First-principles data

| Formula | Symmetry | Case | Method | Remark | Result |
|---|---|---|---|---|---|
| clean Cu(110) surface after uptake of 5.6 Cl atoms/nm² | - | reaction 1/2 Cl2(g) → Cl(surface), 0.72 nm² supercell | rev-vdW-DF2//r²SCAN+rVV10 | r2SCAN+rVV10 missed its lab check | mean reaction energy (from zero up to this coverage) -2.23 eV; mean reaction energy (from 2.8 per nm² up to this coverage) -2.25 eV |
| gas-phase dissociative electron attachment e⁻ + Ta(tBu)F4 → Ta(tBu)F3⁻ + F | - | - | PBE0-D3(BJ)//ωB97X-D3(BJ) | not checked against measurements | thermochemical threshold energy at 0 K 5.01 eV |
| the gas-phase dissociative ionization e⁻ + SiHFI → SiHF⁺ + I + 2 e⁻ | - | - | r²SCAN-D4//ωB97X-D3(BJ) | not checked against measurements | thermochemical threshold energy at 0 K 11.49 eV |
| HCl adsorbed on Si(100)-(2×1), with one NH2 and one H on each dimer, and every NH2 on the same side of the row | - | coverage 0.85 per nm², reacted: split into Cl (unbound) and H (on N), 1 Cl-H bond opened | RPBE-D3//r²SCAN+rVV10 | not checked against measurements; other products may be lower | reactive adsorption energy from the gas (negative if exothermic) -0.79 eV |
| aqueous Hf(OH)3-OHf(OH)3 + H2O2 reaction (Hf–O cleaved, etchant O–O bond preserved, HfO2 cluster model) | - | 3 additional explicit water molecules, 1 M etchant, pathway in which the metal first binds the incoming group | ωB97M-V/C-PCM//B3LYP-D4 | this method missed its lab check; the metal has fewer neighbors than in many solids, so may react far more easily than its film; the metal may hold too few waters; ωB97M-V's barriers on metals are below measured ones; forms with a further bridge, which can be much lower, were left out | Gibbs energy barrier at 25 °C (largest rise from the reactants or any minimum reached first) 72.0 kJ/mol; log10 of the Eyring rate per bond in s⁻¹ (25 °C, 1 mol/L of etchant) 0.2 |
| CoSi2(111) (clean, Si-Co-Si termination) | - | etch step SF6(g) → 3 F (each on 1 Si) + SF3 (near the surface, with no covalent bond to it), where the SF3 is held as a cation (SF6 breaking its S-F bond), 1.10 nm² supercell | r²SCAN+rVV10 | not checked against measurements | adsorption energy before reaction (negative if bound) -0.20 eV; reaction energy (from the separated reactants to the product) -4.45 eV |
| gaseous BEt | - | name: ethylboron | ωB97M-V//ωB97X-D3(BJ) | - | change in the cation's energy on relaxing from the neutral's geometry (the cation is rearranged) -0.09 eV |
| tetragonal P42/nmc ZrO2 with Al substituting 12.5% of the cation sites and F substituting 6.25% of the anion sites | - | zero stress, one Zr28Al4O60F4 special quasirandom structure (SQS) | r²SCAN+rVV10 | - | volume per cation site 33.29 Å³ |
| He + Os system (two neutral atoms in free space) | - | lowest state found, V(r)/(Z_1Z_2e²/4πε_0r) | scalar-relativistic r²SCAN | not checked against measurements | screening function (0.1 Å apart) 0.427; screening function (0.125 Å apart) 0.364; screening function (0.15 Å apart) 0.312; screening function (0.2 Å apart) 0.230; screening function (0.25 Å apart) 0.175; screening function (0.3 Å apart) 0.137 |
| gaseous SiH2(NH2)2 | - | name: diaminosilane | PBE0-D3(BJ)//ωB97X-D3(BJ) | not checked against measurements | vertical ionization energy 9.32 eV; adiabatic ionization energy 8.78 eV |
| gas-phase reaction of TiF4 with HN(CH3)2 to form Ti(N(CH3)2)F3 by proton transfer and HF elimination | - | - | ωB97M-V//ωB97X-D3(BJ) | - | Eckart tunneling factor at the highest transition state (100 °C) 1; Eckart tunneling factor at the highest transition state (200 °C) 1; Eckart tunneling factor at the highest transition state (300 °C) 1; Eckart tunneling factor at the highest transition state (400 °C) 1 |
| zinc blende SiGe | F-43m | complex formed by F at an interstitial site and a Si-site vacancy, chemically ordered alloy, total spin moment of 1 μ_B in the 0 charge state and 2 μ_B in the -1 charge state | HSE06 + one-dimensional multiphonon theory | the same atoms are lower as another defect; the spin is unsure; from an extrapolated curve; other routes probably dominate; such values missed their lab check badly, and real capture can be far faster | direct multiphonon capture cross-section at 150 K (hole capture at charge -1) 1.9e-24 cm²; direct multiphonon capture cross-section at 450 K (hole capture at charge -1) 1.3e-18 cm²; direct multiphonon capture coefficient at 300 K (hole capture at charge -1) 3e-13 cm³/s; activation energy of the capture cross-section near 300 K (hole capture at charge -1) 0.31 eV |